{"compound": "breakdown of COH already adsorbed on Si-terminated NiSi2(111) into OH* and adsorbed C", "method": "harmonic transition-state theory on rev-vdW-DF2", "remark": "this method missed its lab check on barriers", "log10 of the forward rate constant in s⁻¹ at 200 °C": 6.4, "log10 of the forward rate constant in s⁻¹ at 300 °C": 7.5, "log10 of the forward rate constant in s⁻¹ at 400 °C": 8.4, "base-10 logarithm of the per-site reverse rate constant in s⁻¹ at 300 °C and unit coverages": -0.6}
{"compound": "the reaction Al(CH3CH(CH2)CH3)2(hfac)* → Al(CH3CH(CH2)CH3)(hfac)* + CH3CH(CH2)CH3* on Al-terminated θ-CuAl2(001)", "system": "hfac: hexafluoroacetylacetonate", "method": "harmonic transition-state theory on RPBE//rev-vdW-DF2", "remark": "further bonds break past the saddle", "log10 of the forward rate constant in s⁻¹ at 200 °C": 8.8, "log10 of the forward rate constant in s⁻¹ at 300 °C": 9.6, "log10 of the forward rate constant in s⁻¹ at 400 °C": 10.1, "base-10 logarithm of the per-site reverse rate constant in s⁻¹ at 300 °C and unit coverages": 3.0, "log10 of the fraction of gas-phase collisions with the surface that lead to reaction at 300 °C": -7.3}
{"compound": "the reaction C2H5* → CH3CH* + H* on Rh(111)", "method": "harmonic transition-state theory on r2SCAN+rVV10//rev-vdW-DF2", "remark": "the same calculation in rev-vdW-DF2 missed its lab check on barriers; the slab's lower magnetic state isn't used", "log10 of the forward rate constant in s⁻¹ at 200 °C": 11.0, "log10 of the forward rate constant in s⁻¹ at 300 °C": 11.2, "log10 of the forward rate constant in s⁻¹ at 400 °C": 11.4, "base-10 logarithm of the per-site reverse rate constant in s⁻¹ at 300 °C and unit coverages": 6.4}
{"compound": "the reaction CH2OH* → CH2* + OH* on W(110)", "method": "harmonic transition-state theory on RPBE//rev-vdW-DF2", "log10 of the forward rate constant in s⁻¹ at 200 °C": 11.6, "log10 of the forward rate constant in s⁻¹ at 300 °C": 11.9, "log10 of the forward rate constant in s⁻¹ at 400 °C": 12.1, "base-10 logarithm of the per-site reverse rate constant in s⁻¹ at 300 °C and unit coverages": -2.2}
{"compound": "dissociation step *CH3NCH → *CH3N + *CH on the (111) facet of Al3Sc terminated by both Al and Sc", "method": "harmonic transition-state theory on RPBE//rev-vdW-DF2", "log10 of the forward rate constant in s⁻¹ at 200 °C": 3.8, "log10 of the forward rate constant in s⁻¹ at 300 °C": 5.5, "log10 of the forward rate constant in s⁻¹ at 400 °C": 6.6, "base-10 logarithm of the per-site reverse rate constant in s⁻¹ at 300 °C and unit coverages": 1.0}
{"compound": "reaction Ru(chd)(CO)* → Ru(chd)* + CO* on Ru(10-15)", "system": "chd: 1,3-cyclohexadiene", "method": "harmonic transition-state theory on rev-vdW-DF2", "remark": "this method missed its lab check on barriers", "log10 of the forward rate constant in s⁻¹ at 200 °C": 12.1, "log10 of the forward rate constant in s⁻¹ at 300 °C": 12.4, "log10 of the forward rate constant in s⁻¹ at 400 °C": 12.6, "base-10 logarithm of the per-site reverse rate constant in s⁻¹ at 300 °C and unit coverages": 9.4}
{"compound": "bond cleavage in Si2H6* yielding SiH3SiH2* and H* on the Ni/Si-terminated (111) facet of NiSi decorated with Si adatoms at 2.6 nm⁻²", "system": "A = 1.16 nm²", "method": "harmonic transition-state theory on optB88-vdW//rev-vdW-DF2", "remark": "the same calculation in rev-vdW-DF2 missed its lab check on clean surfaces' barriers", "log10 of the forward rate constant in s⁻¹ at 200 °C": 8.3, "log10 of the forward rate constant in s⁻¹ at 300 °C": 8.9, "log10 of the forward rate constant in s⁻¹ at 400 °C": 9.2, "base-10 logarithm of the per-site reverse rate constant in s⁻¹ at 300 °C and unit coverages": 3.2, "log10 of the fraction of gas-phase collisions with the surface that lead to reaction at 300 °C": -2.3}
{"compound": "the reaction Ir(CH2CHCH2)3* → Ir(CH2CHCH2)2(CH2CHCH)* + H* on Si-terminated IrSi(011) (axes b < a < c)", "method": "harmonic transition-state theory on optB88-vdW//rev-vdW-DF2", "remark": "the same calculation in rev-vdW-DF2 missed its lab check on barriers", "log10 of the forward rate constant in s⁻¹ at 200 °C": 2.5, "log10 of the forward rate constant in s⁻¹ at 300 °C": 4.4, "log10 of the forward rate constant in s⁻¹ at 400 °C": 5.7, "base-10 logarithm of the per-site reverse rate constant in s⁻¹ at 300 °C and unit coverages": -3.3, "log10 of the fraction of gas-phase collisions with the surface that lead to reaction at 300 °C": 0.0}
{"compound": "the reaction CH3NCH(O)O* → CH3N* + HCOO* on Cu(111)", "method": "harmonic transition-state theory on RPBE//rev-vdW-DF2", "log10 of the forward rate constant in s⁻¹ at 200 °C": 10.3, "log10 of the forward rate constant in s⁻¹ at 300 °C": 10.8, "log10 of the forward rate constant in s⁻¹ at 400 °C": 11.2, "base-10 logarithm of the per-site reverse rate constant in s⁻¹ at 300 °C and unit coverages": -3.6}
{"compound": "surface reaction CH3CH2C(O)CCHCHC_ads → CH3CH2CO_ads + CCHCHC_ads over Co(0001)", "method": "harmonic transition-state theory on optB88-vdW//rev-vdW-DF2", "remark": "the same calculation in rev-vdW-DF2 missed its lab check on barriers", "log10 of the forward rate constant in s⁻¹ at 200 °C": 7.7, "log10 of the forward rate constant in s⁻¹ at 300 °C": 8.7, "log10 of the forward rate constant in s⁻¹ at 400 °C": 9.3, "base-10 logarithm of the per-site reverse rate constant in s⁻¹ at 300 °C and unit coverages": 9.9}
{"compound": "surface reaction CCCCC_ads → CCC_ads + C2_ads over Mo(321)", "method": "harmonic transition-state theory on r2SCAN+rVV10//rev-vdW-DF2", "remark": "the same calculation in rev-vdW-DF2 missed its lab check on barriers", "log10 of the forward rate constant in s⁻¹ at 200 °C": 7.7, "log10 of the forward rate constant in s⁻¹ at 300 °C": 8.7, "log10 of the forward rate constant in s⁻¹ at 400 °C": 9.4, "base-10 logarithm of the per-site reverse rate constant in s⁻¹ at 300 °C and unit coverages": 2.3}
{"compound": "the reaction Ru(C2H5)Cl(CO)3* → Ru(C2H4)Cl(CO)3* + H* on Al-terminated RuAl(100)", "method": "harmonic transition-state theory on RPBE//rev-vdW-DF2", "log10 of the forward rate constant in s⁻¹ at 200 °C": -4.9, "log10 of the forward rate constant in s⁻¹ at 300 °C": -1.9, "log10 of the forward rate constant in s⁻¹ at 400 °C": 0.3, "base-10 logarithm of the per-site reverse rate constant in s⁻¹ at 300 °C and unit coverages": 3.1}
{"compound": "the reaction MoOCl2* → MoCl2* + O* on Si-terminated Mo3Si(110)", "method": "harmonic transition-state theory on rev-vdW-DF2", "remark": "this method missed its lab check on barriers", "log10 of the forward rate constant in s⁻¹ at 200 °C": 8.4, "log10 of the forward rate constant in s⁻¹ at 300 °C": 9.2, "log10 of the forward rate constant in s⁻¹ at 400 °C": 9.7, "base-10 logarithm of the per-site reverse rate constant in s⁻¹ at 300 °C and unit coverages": 9.6}
{"compound": "CHCHNH2* → CHCHNH* + H* on Al/Ni-terminated NiAl(110)", "method": "harmonic transition-state theory on rev-vdW-DF2", "remark": "this method missed its lab check on barriers", "log10 of the forward rate constant in s⁻¹ at 200 °C": 8.5, "log10 of the forward rate constant in s⁻¹ at 300 °C": 9.4, "log10 of the forward rate constant in s⁻¹ at 400 °C": 10.0, "base-10 logarithm of the per-site reverse rate constant in s⁻¹ at 300 °C and unit coverages": 5.2}
{"compound": "reaction Co(iPr-amd)* → Co(CH3CH(CH2)NC(CH3)NCH(CH3)CH3)* + H* on Co/Si-terminated CoSi(100)", "system": "iPr-amd: N,N'-diisopropylacetamidinate", "method": "harmonic transition-state theory on optB88-vdW//rev-vdW-DF2", "remark": "the same calculation in rev-vdW-DF2 missed its lab check on barriers", "log10 of the forward rate constant in s⁻¹ at 200 °C": 3.3, "log10 of the forward rate constant in s⁻¹ at 300 °C": 5.1, "log10 of the forward rate constant in s⁻¹ at 400 °C": 6.4, "base-10 logarithm of the per-site reverse rate constant in s⁻¹ at 300 °C and unit coverages": 4.9}
{"compound": "CCN* → C2* + N* on Al/Ir-terminated IrAl(110)", "method": "harmonic transition-state theory on rev-vdW-DF2", "remark": "this method missed its lab check on barriers", "log10 of the forward rate constant in s⁻¹ at 200 °C": -8.8, "log10 of the forward rate constant in s⁻¹ at 300 °C": -5.2, "log10 of the forward rate constant in s⁻¹ at 400 °C": -2.7, "base-10 logarithm of the per-site reverse rate constant in s⁻¹ at 300 °C and unit coverages": -5.6}
{"compound": "reaction Ir(MeCp)* + O* → Ir(cyclo[C(CH2)CHCHCHCH])* + OH* on Ir(211)", "method": "harmonic transition-state theory on r2SCAN+rVV10//rev-vdW-DF2", "remark": "the same calculation in rev-vdW-DF2 missed its lab check on barriers", "log10(k_f/s⁻¹) at 200 °C, per site at unit coverages": 0.6, "log10(k_f/s⁻¹) at 300 °C, per site at unit coverages": 2.6, "log10(k_f/s⁻¹) at 400 °C, per site at unit coverages": 4.1, "base-10 logarithm of the per-site reverse rate constant in s⁻¹ at 300 °C and unit coverages": -3.3}
{"compound": "*NH3 → *NH2 + *H on Al3Ta(110) (Al-terminated)", "method": "harmonic transition-state theory on r2SCAN+rVV10//rev-vdW-DF2", "remark": "the same calculation in rev-vdW-DF2 missed its lab check on barriers", "log10 of the forward rate constant in s⁻¹ at 200 °C": 0.9, "log10 of the forward rate constant in s⁻¹ at 300 °C": 2.9, "log10 of the forward rate constant in s⁻¹ at 400 °C": 4.3, "log10 of the fraction of gas-phase collisions with the surface that lead to reaction at 300 °C": -4.4}
{"compound": "loss of one H atom from adsorbed CH2CHCH to the surface, forming CHCHCH* and H*, on Si-terminated TiSi2 (C54) (111)", "method": "harmonic transition-state theory on r2SCAN+rVV10//rev-vdW-DF2", "remark": "the same calculation in rev-vdW-DF2 missed its lab check on barriers; the surface itself rearranges", "log10 of the forward rate constant in s⁻¹ at 200 °C": 5.4, "log10 of the forward rate constant in s⁻¹ at 300 °C": 6.8, "log10 of the forward rate constant in s⁻¹ at 400 °C": 7.7, "base-10 logarithm of the per-site reverse rate constant in s⁻¹ at 300 °C and unit coverages": 5.8}
{"compound": "CH2NH2_ad → CH2NH_ad + H_ad on RhSi(011) (MnP-type, Si-terminated, axes b < a < c)", "method": "harmonic transition-state theory on optB88-vdW//rev-vdW-DF2", "remark": "the same calculation in rev-vdW-DF2 missed its lab check on barriers", "log10 of the forward rate constant in s⁻¹ at 200 °C": 4.6, "log10 of the forward rate constant in s⁻¹ at 300 °C": 6.0, "log10 of the forward rate constant in s⁻¹ at 400 °C": 7.0, "base-10 logarithm of the per-site reverse rate constant in s⁻¹ at 300 °C and unit coverages": 6.4}
{"compound": "the reaction CH2CH* → CH2C* + H* on Si-terminated CoSi2(111)", "method": "harmonic transition-state theory on rev-vdW-DF2", "remark": "this method missed its lab check on barriers", "log10 of the forward rate constant in s⁻¹ at 200 °C": 2.4, "log10 of the forward rate constant in s⁻¹ at 300 °C": 4.4, "log10 of the forward rate constant in s⁻¹ at 400 °C": 5.9, "base-10 logarithm of the per-site reverse rate constant in s⁻¹ at 300 °C and unit coverages": 8.6}
{"compound": "splitting of chemisorbed SiBr2I2 into adsorbed SiBrI2 and a bromine adatom on Si-terminated MoSi2(112) with the tetragonal structure", "method": "harmonic transition-state theory on rev-vdW-DF2", "remark": "this method missed its lab check on barriers; an adsorbate has partly split; the barrier may be far too high, as the path may not begin at the reactant's lowest pose; the saddle is mainly another motion than the bond's breaking", "log10 of the forward rate constant in s⁻¹ at 200 °C": -2.2, "log10 of the forward rate constant in s⁻¹ at 300 °C": 0.3, "log10 of the forward rate constant in s⁻¹ at 400 °C": 2.1}
{"compound": "the reaction CH3C* → CH3* + C* on Si-terminated PtSi(011) (axes b < a < c)", "method": "harmonic transition-state theory on RPBE//rev-vdW-DF2", "remark": "the surface itself rearranges", "log10 of the forward rate constant in s⁻¹ at 200 °C": -13.6, "log10 of the forward rate constant in s⁻¹ at 300 °C": -8.8, "log10 of the forward rate constant in s⁻¹ at 400 °C": -5.4}
{"compound": "reaction TiNBr3* + H* → TiNBr2* + HBr* on the N/Ti-terminated TiN(100) surface", "method": "harmonic transition-state theory on RPBE//rev-vdW-DF2", "remark": "freeing the products takes more than this barrier; only an estimate, as no saddle converged; a reactant or product has no intact minimum", "log10(k_f/s⁻¹) at 200 °C, per site at unit coverages": -0.5, "log10(k_f/s⁻¹) at 300 °C, per site at unit coverages": 1.9, "log10(k_f/s⁻¹) at 400 °C, per site at unit coverages": 3.6}